TiCl<sub>3</sub> adsorbed on the Si/Ti termination of Ti<sub>5</sub>Si<sub>3</sub>(0001) by r2SCAN+rVV10//rev-vdW-DF2 (remark: the same calculation in rev-vdW-DF2 missed its lab check on binding energies; run without spin, with rev-vdW-DF2's change with spin added; the program warned about an electronic state) → ΔG<sub>ads</sub> (harmonic approximation, 200 °C, 10 Pa) -2.95 eV, ΔG<sub>ads</sub> (harmonic approximation, 300 °C, 10 Pa) -2.67 eV, ΔG<sub>ads</sub> (harmonic approximation, 400 °C, 10 Pa) -2.40 eV
HCN adsorbed on the Pt(111) surface by RPBE//rev-vdW-DF2 (remark: the same calculation in rev-vdW-DF2 missed its lab check on binding energies) → ΔG<sub>ads</sub> (harmonic approximation, 200 °C, 10 Pa) 0.74 eV, ΔG<sub>ads</sub> (harmonic approximation, 300 °C, 10 Pa) 0.99 eV, ΔG<sub>ads</sub> (harmonic approximation, 400 °C, 10 Pa) 1.23 eV
SiF<sub>3</sub>I on the Si-terminated (110) surface of Mo<sub>5</sub>Si<sub>3</sub> by r2SCAN+rVV10//rev-vdW-DF2 (remark: the same calculation in rev-vdW-DF2 missed its lab check on binding energies) → ΔG<sub>ads</sub> (harmonic approximation, 200 °C, 10 Pa) 0.80 eV, ΔG<sub>ads</sub> (harmonic approximation, 300 °C, 10 Pa) 1.04 eV, ΔG<sub>ads</sub> (harmonic approximation, 400 °C, 10 Pa) 1.27 eV
Al(N(CH3)2)2I adsorbed on Al/Cu-terminated θ-CuAl2(101) by r2SCAN+rVV10//rev-vdW-DF2 (remark: the same calculation in rev-vdW-DF2 missed its lab check on binding energies) → ΔG<sub>ads</sub> (harmonic approximation, 200 °C, 10 Pa) -1.21 eV, ΔG<sub>ads</sub> (harmonic approximation, 300 °C, 10 Pa) -0.89 eV, ΔG<sub>ads</sub> (harmonic approximation, 400 °C, 10 Pa) -0.57 eV
Ru(CO)<sub>4</sub> adsorbed on the Al/Ru termination of RuAl(110) by r2SCAN+rVV10//rev-vdW-DF2 (remark: the same calculation in rev-vdW-DF2 missed its lab check on binding energies; a bond is so stretched that an adsorbate may be little more than its pieces; a ligand is bound by another atom than usual; the slab's lower magnetic state isn't used) → ΔG<sub>ads</sub> (harmonic approximation, 200 °C, 10 Pa) -4.60 eV, ΔG<sub>ads</sub> (harmonic approximation, 300 °C, 10 Pa) -4.26 eV, ΔG<sub>ads</sub> (harmonic approximation, 400 °C, 10 Pa) -3.93 eV
AlH2(N(CH3)2) adsorbed on Al-terminated D023-ZrAl3(110) by r2SCAN+rVV10//rev-vdW-DF2 (remark: the same calculation in rev-vdW-DF2 missed its lab check on binding energies) → ΔG<sub>ads</sub> (harmonic approximation, 200 °C, 10 Pa) -1.38 eV, ΔG<sub>ads</sub> (harmonic approximation, 300 °C, 10 Pa) -1.10 eV, ΔG<sub>ads</sub> (harmonic approximation, 400 °C, 10 Pa) -0.82 eV
SiI<sub>3</sub>OCH<sub>3</sub>(ads) on HfSi(210) (Si-term., b < c < a) by rev-vdW-DF2 (remark: this method missed its lab check on binding energies; an adsorbate has partly split; some starts fell apart, so it may be short-lived) → ΔG<sub>ads</sub> (harmonic approximation, 200 °C, 10 Pa) -1.36 eV, ΔG<sub>ads</sub> (harmonic approximation, 300 °C, 10 Pa) -1.09 eV, ΔG<sub>ads</sub> (harmonic approximation, 400 °C, 10 Pa) -0.84 eV
CHCNH<sub>2</sub>* on Al/Cu-terminated η2-CuAl(001), Miller indices in the b < c < a setting by r2SCAN+rVV10//rev-vdW-DF2 (remark: the same calculation in rev-vdW-DF2 missed its lab check on binding energies) → ΔG<sub>ads</sub> (harmonic approximation, 200 °C, 10 Pa) -1.26 eV, ΔG<sub>ads</sub> (harmonic approximation, 300 °C, 10 Pa) -0.98 eV, ΔG<sub>ads</sub> (harmonic approximation, 400 °C, 10 Pa) -0.70 eV
CH<sub>3</sub>N(CH<sub>3</sub>)CH<sub>2</sub>CH<sub>2</sub>NCH<sub>2</sub> on the Al-terminated (10-11) surface of Ni<sub>2</sub>Al<sub>3</sub> by RPBE//rev-vdW-DF2 (remark: the same calculation in rev-vdW-DF2 missed its lab check on binding energies) → ΔG<sub>ads</sub> (harmonic approximation, 200 °C, 10 Pa) -0.12 eV, ΔG<sub>ads</sub> (harmonic approximation, 300 °C, 10 Pa) 0.21 eV, ΔG<sub>ads</sub> (harmonic approximation, 400 °C, 10 Pa) 0.53 eV
H<sub>2</sub>O adsorbed on the Rh(100) surface by r2SCAN+rVV10//rev-vdW-DF2 (remark: the same calculation in rev-vdW-DF2 missed its lab check on binding energies) → ΔG<sub>ads</sub> (harmonic approximation, 200 °C, 10 Pa) 0.37 eV, ΔG<sub>ads</sub> (harmonic approximation, 300 °C, 10 Pa) 0.57 eV, ΔG<sub>ads</sub> (harmonic approximation, 400 °C, 10 Pa) 0.77 eV
SiClI3 adsorbed on Mo/Si-terminated tetragonal MoSi2(110) by optB88-vdW//rev-vdW-DF2 (remark: the same calculation in rev-vdW-DF2 missed its lab check on binding energies) → ΔG<sub>ads</sub> (harmonic approximation, 200 °C, 10 Pa) -1.79 eV, ΔG<sub>ads</sub> (harmonic approximation, 300 °C, 10 Pa) -1.52 eV, ΔG<sub>ads</sub> (harmonic approximation, 400 °C, 10 Pa) -1.25 eV
Al(Me-amd)(C<sub>2</sub>H<sub>5</sub>)<sub>2</sub>* on Al-terminated NiAl(100), Me-amd: N,N'-dimethylacetamidinate by optB88-vdW//rev-vdW-DF2 (remark: the same calculation in rev-vdW-DF2 missed its lab check on binding energies; a bond is so stretched that an adsorbate may be little more than its pieces) → ΔG<sub>ads</sub> (harmonic approximation, 200 °C, 10 Pa) -1.52 eV, ΔG<sub>ads</sub> (harmonic approximation, 300 °C, 10 Pa) -1.14 eV, ΔG<sub>ads</sub> (harmonic approximation, 400 °C, 10 Pa) -0.76 eV
SiHCl3 adsorbed on Ni/Si-terminated NiSi(010) (axes b < a < c) by rev-vdW-DF2 (remark: this method missed its lab check on binding energies; some starts fell apart, so it may be short-lived) → ΔG<sub>ads</sub> (harmonic approximation, 200 °C, 10 Pa) 0.26 eV, ΔG<sub>ads</sub> (harmonic approximation, 300 °C, 10 Pa) 0.52 eV, ΔG<sub>ads</sub> (harmonic approximation, 400 °C, 10 Pa) 0.78 eV
CHCNH<sub>2</sub> adsorbed on the Co/Si termination of CoSi<sub>2</sub>(110) by rev-vdW-DF2 (remark: this method missed its lab check on binding energies) → ΔG<sub>ads</sub> (harmonic approximation, 200 °C, 10 Pa) -1.49 eV, ΔG<sub>ads</sub> (harmonic approximation, 300 °C, 10 Pa) -1.20 eV, ΔG<sub>ads</sub> (harmonic approximation, 400 °C, 10 Pa) -0.91 eV
CH<sub>4</sub> on the Sc/Si-terminated ScSi(010) surface (c < a < b setting) by r2SCAN+rVV10//rev-vdW-DF2 (remark: the same calculation in rev-vdW-DF2 missed its lab check on binding energies) → ΔG<sub>ads</sub> (harmonic approximation, 200 °C, 10 Pa) 0.61 eV, ΔG<sub>ads</sub> (harmonic approximation, 300 °C, 10 Pa) 0.78 eV, ΔG<sub>ads</sub> (harmonic approximation, 400 °C, 10 Pa) 0.95 eV